Computed values

Calculations on N_{O} in monoclinic hafnia (charge +2, spin 1/2, on the O site with 3 Hf at a mean 2.08 Å, about C1 symmetry, nucleus: O with 3 Hf at 2.06 to 2.15 Å, 2.6 Å from the atom with the most spin) with r2SCAN on HSE06 geometries (remark: in a test radical the isotropic part was over 25% off the all-electron value) yield an isotropic ¹⁷O hyperfine constant A_iso of -8.42 MHz and an anisotropic ¹⁷O hyperfine coupling constant b (A∥ = a + 2b) of -6.17 MHz.